| Crystal | System | Method | Remark | Result |
|---|---|---|---|---|
| methylated amorphous SiO2 with 2.8 Si-CH3/nm² and 1.4 OH/nm² (model of SiOCH) | ethanol adsorbed, 1.45 nm² cell | optB88-vdW//r²SCAN+rVV10 | not checked against measurements; one patch of a glass that a learned potential made; the slab may have a lower form | molecular adsorption energy (negative if bound) -0.86 eV |
| amorphous Ga2O3 | O atom (bonded to 3 Ga; 3.01 Å from the defect) at an O vacancy holding one H (charge -1; as H on metal; the missing O was bonded to 3 Ga; nearest metals Ga at 1.6 Å, Ga at 1.6 Å, Ga at 2.1 Å, Ga at 3.3 Å and Ga at 3.4 Å) | HSE06 on r²SCAN geometries | such values missed their lab check; a learned potential made the glass; metals trap two of the electrons, and in HSE06 such forms are almost never as stable as charge +1 | quadrupole coupling C_Q of ¹⁷O 4.46 MHz |